Compound  Space group  System  Functional  Remark  Surface energy [J/m^2]  experiment
alpha-quartz SiO2  P3121  (0001) surface, 10.9 Å film  DFT (LDA)  doubtful: it includes the strain energy of another functional's geometry  2.5  SiO2 (quartz, P3121): mean surface energy 0.78 J/m² (powder)
Al4TaTi (100) surface  P2/m  6.0 Å thick  DFT-PBE  doubtful: it includes the strain energy of another functional's geometry  1.7  -
ordered Zr0.5Ti0.5Si (010) surface  P2_1/m  7.4 Å thick  DFT (r2SCAN)  doubtful: it includes the strain energy of another functional's geometry  1.9  -
SnGeO4  Pmn21  (010) surface, 9.3 Å film  DFT (LDA)  -  1.4  -
w-BN (10-10) surface  -  6.6 Å thick  RPBE  doubtful: it includes the strain energy of another functional's geometry  -0.3  -
FeB  Cmcm  (001) surface, 4.4 Å film  PET-OMat-S (machine-learned potential)  -  3.1  -
Al6As2PSb3  Cm  (010) surface, 12.5 Å film  DFT-PBE  doubtful: it includes the strain energy of another functional's geometry  0.5  -
CN2Ti3 (100) surface  C2/m  13.5 Å thick  DFT-PBEsol  -  3.5  -
CuPt-ordered In0.5Al0.5P (11-20) surface  -  8.1 Å thick  PET-OMAD-S (machine-learned potential)  -  0.8  -
L10 FeNi (110) surface  -  10.5 Å thick  WC  doubtful: it includes the strain energy of another functional's geometry  2.7  -
AlGaInP3 (010) surface  Imm2  6.0 Å thick  optB88-vdW  doubtful: it includes the strain energy of another functional's geometry  1.0  -
Cu2Pt (100) surface  P2_1/m  8.9 Å thick  DFT (LDA)  doubtful: it includes the strain energy of another functional's geometry  2.2  -
CuSe (10-10) surface  P6_3/mmc  10.1 Å thick  DFT-PBE  -  0.4  -
B2 MgY  Pm-3m  (110) surface, 13.4 Å film  DFT (LDA)  -  1.1  -
InGaSb2  P3m1  (11-20) surface, 11.1 Å film  DFT-PBEsol  -  0.4  -
ordered ZnS0.5Se0.5 (11-20) surface  R3m  5.9 Å thick  DFT-PBE  -  0.4  -
AgAl2Ti (110) surface  P4/mmm  10.2 Å thick  EAM (force field)  -  1.0  -
Pt3W (100) surface  I4/mmm  3.9 Å thick  DFT-PBE  -  2.0  -
wurtzite AlSb  P63mc  (11-20) surface, 8.7 Å film  MACE-MPA-0 (machine-learned potential)  -  0.5  -
ordered PbSe0.8Te0.2 (11-20) surface  R-3m  6.5 Å thick  DFT-PBEsol  -  0.6  -
rutile VO2  P42/mnm  (001) surface, 7.1 Å film  PBE+U  doubtful: it includes the strain energy of another functional's geometry  0.9  -
GeSb2SnTe5 (010) surface  Cm  9.1 Å thick  SevenNet-l3i5 (machine-learned potential)  -  0.1  -
FeNiB  Fmmm  (110) surface, 3.6 Å film  DFT-PBEsol  -  2.7  -
ordered Hg0.5Zn0.5Se (11-20) surface  R3m  8.3 Å thick  DFT (r2SCAN)  -  0.2  -